First-principles data

formula; system; method; remark; result
Si–C bond cleavage by H3PO4 in the low-k organosilicate cluster model Si(OSiH3)(OH)2-CH3 in aqueous solution; adduct-free direct pathway, 1 M etchant, 3 added explicit waters; LC-ωPBE-D3(BJ)/SMD//B3LYP-D4; "this method missed its lab check; the change with temperature is unreliable; a lower path may exist"; "log10 of the reaction rate per bond in 1/s from the Eyring equation at 80 °C with 1 M etchant -15.4; log10 of the reaction rate per bond in 1/s from the Eyring equation at 160 °C with 1 M etchant -12.1"
the aqueous cleavage of the Al-O bond of Al(OH)2(H2O)-OSi(OH)3 (a cluster model of a silicate of Al) by acid hydrolysis with H3O⁺; 3 further explicit waters, etchant at 1 mol/L, hydrolysis; r2SCAN-D4/SMD//B3LYP-D4; "this method missed its lab check; the change with temperature is unreliable; the metal has fewer neighbors than in many solids, so may react far more easily than its film; the metal may hold too few waters; ωB97M-V's barriers on metals are below measured ones; forms with a further bridge, which can be much lower, were left out"; log10 of the reaction rate per bond in 1/s from the Eyring equation at 80 °C with 1 M etchant 6.5
transition state for the gas-phase protolysis reaction Ta(CH3O)3(NH2)2 + NH3 → Ta(CH3O)2(NH2)3 + CH3OH; singlet pathway; ωB97X-D3(BJ); -; "forming H–O bond length 1.14 Å; H–O Mayer bond order (forming bond) 0.56"
CH3OH adsorbed on Ru(0001) precovered with 1.9 chd per nm²; 1.59 nm² cell, chd: 1,3-cyclohexadiene; rev-vdW-DF2; -; "d_min(O–Ru), adsorbate O to surface Ru 2.33 Å; length of the C–H bond in the adsorbed state 1.10 Å; length of the C–O bond in the adsorbed state 1.44 Å; length of the O–H bond in the adsorbed state 0.99 Å"